Pd2AuZn6 in P-62m was studied in r2SCAN meta-GGA, where its absorption cross section per unit volume of a small sphere in water from 400 to 700 nm equals 21 μm²/μm³ and its absorption cross section per unit volume of a small sphere in water from 700 to 1350 nm equals 1.9 μm²/μm³.

Within r2SCAN meta-GGA, Ni3 Te2 in Ibam is found to have an absorption cross section per unit volume of a small sphere in water from 400 to 700 nm of 21 μm²/μm³ and an absorption cross section per unit volume of a small sphere in water from 700 to 1350 nm of 5.1 μm²/μm³.

Sc4Pt5Al in P4/mmm was studied in r2SCAN meta-GGA, where its absorption cross section per unit volume of a small sphere in water from 400 to 700 nm equals 31 μm²/μm³ and its absorption cross section per unit volume of a small sphere in water from 700 to 1350 nm equals 5.4 μm²/μm³.

Within r2SCAN meta-GGA, Ir1 Si1 Zr1 in P-62m is found to have an absorption cross section per unit volume of a small sphere in water from 400 to 700 nm of 10 μm²/μm³ and an absorption cross section per unit volume of a small sphere in water from 700 to 1350 nm of 4.1 μm²/μm³.

Within r2SCAN meta-GGA, Al2 Cu3 Pd1 in C2/m is found to have an absorption cross section per unit volume of a small sphere in water from 400 to 700 nm of 22 μm²/μm³ and an absorption cross section per unit volume of a small sphere in water from 700 to 1350 nm of 3.0 μm²/μm³.

Rh2ZrSi in Cmcm was studied in r2SCAN meta-GGA, where its absorption cross section per unit volume of a small sphere in water from 400 to 700 nm equals 13 μm²/μm³ and its absorption cross section per unit volume of a small sphere in water from 700 to 1350 nm equals 4.2 μm²/μm³.

Ag1 In3 Rh2 Y3 in P-62m was studied in r2SCAN meta-GGA, where its absorption cross section per unit volume of a small sphere in water from 400 to 700 nm equals 17 μm²/μm³ and its absorption cross section per unit volume of a small sphere in water from 700 to 1350 nm equals 5.9 μm²/μm³.

Co3 Cr1 Ta2 in R-3m was studied in r2SCAN meta-GGA, where its absorption cross section per unit volume of a small sphere in water from 400 to 700 nm equals 10 μm²/μm³ and its absorption cross section per unit volume of a small sphere in water from 700 to 1350 nm equals 3.7 μm²/μm³.

BaAl3Si in I4mm was studied in r2SCAN meta-GGA, where its absorption cross section per unit volume of a small sphere in water from 400 to 700 nm equals 11 μm²/μm³ and its absorption cross section per unit volume of a small sphere in water from 700 to 1350 nm equals 4.4 μm²/μm³.

Ni1 Y6 Zn5 in Cmmm was studied in r2SCAN meta-GGA, where its absorption cross section per unit volume of a small sphere in water from 400 to 700 nm equals 17 μm²/μm³ and its absorption cross section per unit volume of a small sphere in water from 700 to 1350 nm equals 8.3 μm²/μm³.

Hf4 Ir3 Pd1 in Pm was studied in r2SCAN meta-GGA, where its absorption cross section per unit volume of a small sphere in water from 400 to 700 nm equals 11 μm²/μm³ and its absorption cross section per unit volume of a small sphere in water from 700 to 1350 nm equals 6.0 μm²/μm³.

Rh5 Te8 in P-3m1 was studied in r2SCAN meta-GGA, where its absorption cross section per unit volume of a small sphere in water from 400 to 700 nm equals 17 μm²/μm³ and its absorption cross section per unit volume of a small sphere in water from 700 to 1350 nm equals 5.4 μm²/μm³.

Within r2SCAN meta-GGA, Y3Au4Ga4 in Immm is found to have an absorption cross section per unit volume of a small sphere in water from 400 to 700 nm of 21 μm²/μm³ and an absorption cross section per unit volume of a small sphere in water from 700 to 1350 nm of 5.8 μm²/μm³.

Ni2 Sn1 Tm6 in Immm was studied in r2SCAN meta-GGA, where its absorption cross section per unit volume of a small sphere in water from 400 to 700 nm equals 17 μm²/μm³ and its absorption cross section per unit volume of a small sphere in water from 700 to 1350 nm equals 5.7 μm²/μm³.

Au1 Ca2 Si1 in P2_1/m was studied in r2SCAN meta-GGA, where its absorption cross section per unit volume of a small sphere in water from 400 to 700 nm equals 25 μm²/μm³ and its absorption cross section per unit volume of a small sphere in water from 700 to 1350 nm equals 4.8 μm²/μm³.

Within r2SCAN meta-GGA, Cu3 La4 Ni1 in Pm is found to have an absorption cross section per unit volume of a small sphere in water from 400 to 700 nm of 20 μm²/μm³ and an absorption cross section per unit volume of a small sphere in water from 700 to 1350 nm of 4.3 μm²/μm³.

Within r2SCAN meta-GGA, Si3 Yb1 in I4/mmm is found to have an absorption cross section per unit volume of a small sphere in water from 400 to 700 nm of 9.7 μm²/μm³ and an absorption cross section per unit volume of a small sphere in water from 700 to 1350 nm of 3.2 μm²/μm³.

Within r2SCAN meta-GGA, La1 Mg2 Si1 Sn1 in I4mm is found to have an absorption cross section per unit volume of a small sphere in water from 400 to 700 nm of 15 μm²/μm³ and an absorption cross section per unit volume of a small sphere in water from 700 to 1350 nm of 5.7 μm²/μm³.

DyAu2Al2 in P4/nmm was studied in r2SCAN meta-GGA, where its absorption cross section per unit volume of a small sphere in water from 400 to 700 nm equals 24 μm²/μm³ and its absorption cross section per unit volume of a small sphere in water from 700 to 1350 nm equals 5.4 μm²/μm³.

As5 La4 Zr1 in I4 was studied in r²SCAN+rVV10, where its absorption cross section per unit volume of a small sphere in water from 400 to 700 nm equals 12 μm²/μm³ and its absorption cross section per unit volume of a small sphere in water from 700 to 1350 nm equals 3.5 μm²/μm³.

Co1 Rh3 Y4 in P4/mmm was studied in r2SCAN meta-GGA, where its absorption cross section per unit volume of a small sphere in water from 400 to 700 nm equals 21 μm²/μm³ and its absorption cross section per unit volume of a small sphere in water from 700 to 1350 nm equals 6.4 μm²/μm³.

Within r2SCAN meta-GGA, Al1 Ni2 Sc1 Y1 in Imm2 is found to have an absorption cross section per unit volume of a small sphere in water from 400 to 700 nm of 18 μm²/μm³ and an absorption cross section per unit volume of a small sphere in water from 700 to 1350 nm of 6.0 μm²/μm³.

ZnInGa3 in I4mm was studied in r2SCAN meta-GGA, where its absorption cross section per unit volume of a small sphere in water from 400 to 700 nm equals 4.7 μm²/μm³ and its absorption cross section per unit volume of a small sphere in water from 700 to 1350 nm equals 1.8 μm²/μm³.

Ag3 Ba2 Ga5 in P-4m2 was studied in r2SCAN meta-GGA, where its absorption cross section per unit volume of a small sphere in water from 400 to 700 nm equals 18 μm²/μm³ and its absorption cross section per unit volume of a small sphere in water from 700 to 1350 nm equals 5.2 μm²/μm³.

Within r2SCAN meta-GGA, La1 Ru2 Sb2 in P4/nmm is found to have an absorption cross section per unit volume of a small sphere in water from 400 to 700 nm of 19 μm²/μm³ and an absorption cross section per unit volume of a small sphere in water from 700 to 1350 nm of 6.4 μm²/μm³.

Within r2SCAN meta-GGA, Bi1 Zr2 in Cmcm is found to have an absorption cross section per unit volume of a small sphere in water from 400 to 700 nm of 12 μm²/μm³ and an absorption cross section per unit volume of a small sphere in water from 700 to 1350 nm of 4.7 μm²/μm³.

Within r2SCAN meta-GGA, Au1 Mg2 in P-62m is found to have an absorption cross section per unit volume of a small sphere in water from 400 to 700 nm of 12 μm²/μm³ and an absorption cross section per unit volume of a small sphere in water from 700 to 1350 nm of 2.6 μm²/μm³.

O3 Ru1 Sr1 in R-3c was studied in r2SCAN meta-GGA, where its absorption cross section per unit volume of a small sphere in water from 400 to 700 nm equals 12 μm²/μm³ and its absorption cross section per unit volume of a small sphere in water from 700 to 1350 nm equals 18 μm²/μm³.

Ag1 In1 Se2 in R3m was studied in r²SCAN+rVV10, where its absorption cross section per unit volume of a small sphere in water from 400 to 700 nm equals 7.4 μm²/μm³ and its absorption cross section per unit volume of a small sphere in water from 700 to 1350 nm equals 3.2 μm²/μm³.

Within r2SCAN meta-GGA, Mg5 Si3 in P4/ncc is found to have an absorption cross section per unit volume of a small sphere in water from 400 to 700 nm of 8.1 μm²/μm³ and an absorption cross section per unit volume of a small sphere in water from 700 to 1350 nm of 4.5 μm²/μm³.

Within r2SCAN meta-GGA, Al2 Ga5 in C2/c is found to have an absorption cross section per unit volume of a small sphere in water from 400 to 700 nm of 3.9 μm²/μm³ and an absorption cross section per unit volume of a small sphere in water from 700 to 1350 nm of 1.4 μm²/μm³.

As1 Ni2 in P4/nmm was studied in r2SCAN meta-GGA, where its absorption cross section per unit volume of a small sphere in water from 400 to 700 nm equals 19 μm²/μm³ and its absorption cross section per unit volume of a small sphere in water from 700 to 1350 nm equals 6.2 μm²/μm³.